Simulation summary

Within HSE06 with spin-orbit coupling, Rb2SnAs2Se6 [P-3] is found to have an Eg,dir − Eg (HSE06+SOC) of 0.21 eV and a HSE06 energy gap without minus with spin-orbit interaction of 0.01 eV.
Within HSE06 with spin-orbit coupling, NaGaTe2 [I4/mcm] is found to have an Eg,dir − Eg (HSE06+SOC) of 0.29 eV and a HSE06 energy gap without minus with spin-orbit interaction of 0.10 eV.
Within HSE06 with spin-orbit coupling, K2SnAs2S6 [P-3] is found to have an Eg,dir − Eg (HSE06+SOC) of 0.30 eV and a HSE06 energy gap without minus with spin-orbit interaction of 0.00 eV.
Within HSE06 with spin-orbit coupling, AgInSnS4 [Imma] is found to have an Eg,dir − Eg (HSE06+SOC) of 0.12 eV and a HSE06 energy gap without minus with spin-orbit interaction of 0.00 eV.
Zn2Sn2SbAs3 [C2] was studied in HSE06 with spin-orbit coupling, where its Eg,dir − Eg (HSE06+SOC) equals 0.00 eV and its HSE06 energy gap without minus with spin-orbit interaction equals 0.12 eV.
Na2SnAs2S6 [P-3] was studied in HSE06 with spin-orbit coupling, where its Eg,dir − Eg (HSE06+SOC) equals 0.59 eV and its HSE06 energy gap without minus with spin-orbit interaction equals 0.00 eV.
Within HSE06 with spin-orbit coupling, Ag2PdO2 [Immm] is found to have an Eg,dir − Eg (HSE06+SOC) of 1.16 eV and a HSE06 energy gap without minus with spin-orbit interaction of 0.02 eV.
orthorhombic CaSnO3 was studied in HSE06 with spin-orbit coupling, where its Eg,dir − Eg (HSE06+SOC) equals 0.10 eV and its HSE06 energy gap without minus with spin-orbit interaction equals 0.00 eV.
AgAlSnS4 [I-4] was studied in HSE06 with spin-orbit coupling, where its Eg,dir − Eg (HSE06+SOC) equals 0.11 eV and its HSE06 energy gap without minus with spin-orbit interaction equals 0.01 eV.